roquesite (CuInS$_2$), cobalt-on-copper substitution (CoCu), sublattice concentration 1/8
functional: DFT (PBEsol)
net spin moment of the cell: 2.073 μB
largest spin moment on one atom: 1.637 μB

HfZrO4 (P-4m2), F substituting for O (next to 2 Hf), 25% F
functional: r2SCAN0
remark: doubtful
net spin moment of the cell: 0.496 μB
largest spin moment on one atom: 0.358 μB

SrPbTi2O6 (P4mm), Bi substituting for Ti (site 2 of 2), 25% Bi
functional: r2SCAN meta-GGA
net spin moment of the cell: 0.969 μB
largest spin moment on one atom: 0.204 μB

Hf2Sn2Se3S5 (P1), N substituting for S (site 1 of 5), 1 in 10
functional: PBE+D3(BJ)
remark: doubtful
net spin moment of the cell: 0.239 μB
largest spin moment on one atom: 0.057 μB

HfZrGe$_2$O$_8$ (I$\bar{4}$m2, #119), antimony-on-germanium substitution (SbGe) (site 1 of 2), sublattice concentration 1/6
functional: DFT (PBEsol)
remark: doubtful
net spin moment of the cell: 0.110 μB
largest spin moment on one atom: 0.021 μB

MnHg$_2$S$_3$ (I$\bar{4}$m2, #119), selenium-on-sulfur substitution (SeS) (next to 2 Hg and 2 Mn), sublattice concentration 1/12
functional: r2SCAN meta-GGA
net spin moment of the cell: 0.000 μB
largest spin moment on one atom: 4.040 μB

ZnSiN$_2$ (P3m1, #156), carbon-on-nitrogen substitution (CN) (next to 1 Si), at a (0001) biaxial strain of +3.6% (ordered structure's axes), site fraction 1/18
functional: vdW-DF-C09
remark: doubtful: the moment doesn't fit the electron count, so bands are partly filled on this k-mesh
net spin moment of the cell: 0.778 μB
largest spin moment on one atom: 0.284 μB

LiBGeO$_4$ (I$\bar{4}$, #82), neutral lithium on the germanium site (LiGe), cell size N$_{atoms}$ = 35
functional: mBJ
net spin moment of the cell: 3 μB
largest spin moment on one atom: 0.600 μB

In$_2$SeS (P6$_3$mc, #186), phosphorus-on-sulfur substitution (PS), sublattice concentration 1/8
functional: rVV10
remark: doubtful: the moment doesn't fit the electron count, so bands are partly filled on this k-mesh
net spin moment of the cell: 0.556 μB
largest spin moment on one atom: 0.088 μB

Li2CuMoWO8 (P1), neutral Cu-on-Li antisite (site 2 of 2), 26-atom cell
functional: r2SCAN meta-GGA
net spin moment of the cell: 2 μB
largest spin moment on one atom: 0.512 μB

InS, iodine-on-sulfur substitution (IS) in a sheet, sublattice concentration 1/18
functional: DFT (PBEsol)
remark: doubtful
net spin moment of the cell: 0.500 μB
largest spin moment on one atom: 0.015 μB

Li$_2$AgSb (Cmcm, #63), germanium-on-antimony substitution (GeSb), sublattice concentration 1/8
functional: DFT (PBE)
remark: doubtful: the moment doesn't fit the electron count, so bands are partly filled on this k-mesh
net spin moment of the cell: 0.525 μB
largest spin moment on one atom: 0.086 μB